We ran r²SCAN+rVV10 on the reaction RuO4 → RuO3* + O* at a full inhibitor layer of ethanol (bound by EtOH → C2H5O* + ½ H2; 5.7 per nm²), less one molecule per cell, on bare Ru(0001) slab (1.57 nm² supercell) (remark: not checked against measurements; other bonds change too; the inhibitors move aside, over an unknown barrier) and found that its E(adsorbed products) − E(separated reactants) is -5.47 eV.

We ran RPBE//rev-vdW-DF2 on the reaction Al(CH3CH(CH2)CH3)(hfac)* → Al(hfac)* + CH3CH(CH2)CH3* on Al-terminated θ-CuAl2(001) (hfac: hexafluoroacetylacetonate) (remark: this method puts whole depositions too far uphill) and found that its reaction energy E_rxn, non-interacting separate adsorbates is 0.95 eV.

We ran rev-vdW-DF2 on the elementary step OH* + * → H* + O* on Rh(111) with 9.9 O/nm² pre-adsorbed (surface cell area 1.01 nm²) (remark: not checked against measurements; the layer rearranges into a higher form than its reference, and a lower one may exist; the search may have missed a lower arrangement of the layer; the products may have a lower form, or attract) and found that its reaction energy E_rxn, non-interacting separate adsorbates is 0.74 eV.

When the reaction OH* + triazole → C2H2N3* + H2O (triazole = 1,2,4-triazole) on amorphous SiO₂ with 4.1 OH/nm² (1.45 nm² supercell) is calculated with r²SCAN+rVV10 (remark: not checked against measurements; one patch of a glass that a learned potential made; the slab has a lower form), the E(adsorbed products) − E(separated reactants) is -0.23 eV, the overall energy change of reaction from isolated reactants to isolated products is 0.50 eV, the reaction energy between isolated reactants and isolated products, surface annealed is 0.29 eV and the desorption energy of the gaseous by-product is 0.73 eV.

When the reaction iPr-amd* → CH3CH(CH3)NCCH3* + CH3CH(CH3)N* on Ni/Si-terminated NiSi(111) (iPr-amd: N,N'-diisopropylacetamidinate) is calculated with RPBE//rev-vdW-DF2 (remark: not checked against measurements), the reaction energy E_rxn, non-interacting separate adsorbates is -0.96 eV.

We ran RPBE//rev-vdW-DF2 on the dissociation step *Al(CH₂CHCH₂)I₂ → *AlI₂ + *CH₂CHCH₂ on the (110) facet of CoAl terminated by both Al and Co (remark: this method puts whole depositions too far uphill; an adsorbate has partly split; close to its periodic image, so may depend on the cell's size; a bond is so stretched that an adsorbate may be little more than its pieces) and found that its reaction energy E_rxn, non-interacting separate adsorbates is -0.94 eV.

When the reaction O-H* + O-Si(SiCl3)Cl2* → (O)2Si(SiCl3)Cl* + HCl (later ligand exchange; following O-H* + Si2Cl6 → O-Si(SiCl3)Cl2* + HCl; the grafted Si is bonded to one O of the surface; SiCl3 = trichlorosilyl) on Si(100)-2×1 covered by OH and H (one each per dimer), same-side OH arrangement along the dimer row (1.18 nm² surface cell) is calculated with HSE06-D3(BJ)//r²SCAN+rVV10 (remark: not checked against measurements; may be largely strain), the reaction energy to the separated products is 0.61 eV and the ΔE(ads. products), pre-desorption reaction energy is 0.84 eV.

When the reaction Si-Si + NH3 → Si-NH2 + H-Si of one molecule with one Si-Si bond in hydrogenated a-Si containing 10 atomic percent hydrogen (represented by H₁₂Si₁₀₈) (minimum over the sampled bonds of this type) is calculated with PBE0-D3(BJ) on r²SCAN+rVV10 geometries (remark: the same calculation in r2SCAN+rVV10 missed its lab check on reaction energies; a learned potential made the glass; some cells of the glass have a lower form; the energy may include a settling of the glass), the overall reaction energy from the free gas molecule and guest-free glass to the product (negative if downhill) is -1.63 eV.

We ran HSE06-D3(BJ)//r²SCAN+rVV10 on the reaction C5H13O2Si* + H2 → C5H14O2Si + H* at a full inhibitor layer of trimethoxy(propyl)silane (bound by Si(nPr)(OMe)3 + H* → SiC5H13O2* + CH4O; 2.5 per nm²) on amorphous HfO₂ with 6.7 OH/nm² (1.19 nm² supercell) (remark: r2SCAN+rVV10 missed its lab check on layers' densities and losses; one patch of a glass that a learned potential made; the reference surface relaxed to a lower form) and found that its E(adsorbed products) − E(separated reactants) is 1.68 eV, its overall energy change of reaction from isolated reactants to isolated products is 2.23 eV and its desorption energy of the gaseous by-product is 0.56 eV.

We ran r²SCAN+rVV10//rev-vdW-DF2 on POF₃* → PF₂O* + F* on Mo(110) (remark: not checked against measurements) and found that its reaction energy E_rxn, non-interacting separate adsorbates is -1.54 eV.

We ran r²SCAN+rVV10//rev-vdW-DF2 on the reaction Ti(CH3CH(CH2)CH3)(N(CH3)2)2Cl* + H* → Ti(N(CH3)2)2Cl* + CH3CH(CH3)CH3* on Al-terminated Al3Ti(110) (remark: this method puts whole depositions too far uphill) and found that its reaction energy E_rxn, non-interacting separate adsorbates is -0.96 eV.

When the reaction N-H* + Ta(NMe2)5 → N-Ta(NMe2)4* + HNMe2 (Ta(NMe2)5 = pentakis(dimethylamido)tantalum) on amorphous Si₃N₄ with surface densities of 4.3 NH₂ and 4.3 NH per nm² (1.16 nm² supercell) is calculated with rev-vdW-DF2//r²SCAN+rVV10 (remark: not checked against measurements; its edge-sharing tetrahedra may be unusually reactive; one patch of a glass that a learned potential made; the slab has a lower form), the E(adsorbed products) − E(separated reactants) is -0.93 eV, the overall energy change of reaction from isolated reactants to isolated products is -0.40 eV, the reaction energy between isolated reactants and isolated products, surface annealed is -0.58 eV and the desorption energy of the gaseous by-product is 0.53 eV.

We ran RPBE//rev-vdW-DF2 on the decomposition SiClF* → SiCl* + F* over Ni-terminated δ-Ni₂Si(100), indexed with b < a < c (remark: not checked against measurements) and found that its reaction energy E_rxn, non-interacting separate adsorbates is 0.34 eV.

We ran optB88-vdW//rev-vdW-DF2 on CH₂C(O)CHN(CH₂)CH₂O* → CH₂N(CH₂)CHC(CH₂)O* + O* on Cu(111) (remark: not checked against measurements) and found that its reaction energy E_rxn, non-interacting separate adsorbates is 0.51 eV.

We ran r²SCAN+rVV10//rev-vdW-DF2 on the reaction SiBr2I* → SiBr2* + I* on Si-terminated C49-TiSi2(021) (axes a < c < b) (remark: not checked against measurements; the surface itself rearranges; a bond is so stretched that an adsorbate may be little more than its pieces) and found that its reaction energy E_rxn, non-interacting separate adsorbates is -0.82 eV.

We ran r²SCAN+rVV10 on the reaction [C5H14NSi]* + SiH2I2 → I* + [C5H14NSi]SiH2I* at a full inhibitor layer of (dimethylamino)trimethylsilane (bound by SiMe3(NMe2) → SiC5H14N* + ½ H2; 2.0 per nm²) on bare W(110) (1.48 nm² cell) (remark: not checked against measurements; a product has no bond to the surface, and might desorb; other bonds change too) and found that its E(adsorbed products) − E(separated reactants) is -2.15 eV.

When the Ir(CH₂CHCH₂)(CO)₃ + H → Ir(CO)₃ + CH₃CHCH₂ reaction with all species adsorbed on Al/Ir-terminated IrAl(110) is calculated with optB88-vdW//rev-vdW-DF2 (remark: this method puts whole depositions too far uphill), the reaction energy E_rxn, non-interacting separate adsorbates is -0.24 eV.

We ran ωB97M-V//r²SCAN+rVV10 on the ligand transfer F* + HCOOH → HCOO* + HF, which hands HCOO to a top Ga atom (originally bonded to 3 F and 2 O) on fluorinated (010)-oriented beta-phase Ga₂O₃, fluorine areal density 11.6×10¹⁴ cm⁻² (1.37 nm² surface cell) (remark: not checked against measurements; the product has a lower form; the surface is metastable, as it has a lower form) and found that its ΔEr from isolated reactants to desorbed products is -0.65 eV and its product desorption energy is 0.87 eV.

When the bond-breaking step that turns adsorbed CH₃O into adsorbed CH₃ plus oxygen adatom on Co/Si-terminated CoSi(100) is calculated with rev-vdW-DF2 (remark: not checked against measurements), the reaction energy E_rxn, non-interacting separate adsorbates is -0.41 eV.

We ran RPBE//rev-vdW-DF2 on the bond-breaking step that turns adsorbed CH₃NH₂ into adsorbed CH₂NH₂ plus hydrogen adatom on Hf/N-terminated HfN(100) (remark: not checked against measurements; the program warned about an electronic state) and found that its reaction energy E_rxn, non-interacting separate adsorbates is -0.11 eV.

We ran RPBE//rev-vdW-DF2 on the bond-breaking step that turns adsorbed Rh(C₂H₅)F into adsorbed Rh(C₂H₅) plus fluorine adatom on Al/Rh-terminated RhAl(110) (remark: this method puts whole depositions too far uphill) and found that its reaction energy E_rxn, non-interacting separate adsorbates is -0.41 eV.

We ran r²SCAN on r²SCAN+rVV10 geometries on the reaction Al-N + H2 → Al-H + H-N of one molecule with one Al-N bond in a-AlN (site: one bond selected for low TS energy, length: 2.09 Å, attacked Al neighbours: 4 N, leaving N neighbours: 4 Al, angles to the bond at N: 107°, 107°, 130°) (remark: the same calculation in r2SCAN+rVV10 missed its lab check on reaction energies; a learned potential made the glass; other bonds change too; the search is unsure in glasses with a metal; the molecule falls apart with no barrier) and found that its overall reaction energy from the free gas molecule and guest-free glass to the product (negative if downhill) is 0.10 eV.

When the reaction [C5H4N]* + Mo(PhEt)2 → [C5H4N]Mo(PhEt)* + PhEt (Mo(PhEt)2 = bis(ethylbenzene)molybdenum) at a full inhibitor layer of pyridine (bound by pyridine → C5H4N* + ½ H2; 4.5 per nm²), less one molecule per cell, on bare TiN(100) (1.78 nm² cell) is calculated with optB88-vdW//r²SCAN+rVV10 (remark: not checked against measurements; a spectator ligand has slipped on or left its metal; a structure isn't fully relaxed), the E(adsorbed products) − E(separated reactants) is 0.56 eV and the overall energy change of reaction from isolated reactants to isolated products is 1.38 eV.

We ran r²SCAN+rVV10//rev-vdW-DF2 on the elementary step star-C4(ads) → CCC(ads) + C(ads) on Ir(211) (star-C4: three bare carbon atoms around a fourth) (remark: not checked against measurements; the surface itself rearranges) and found that its reaction energy E_rxn, non-interacting separate adsorbates is -1.09 eV.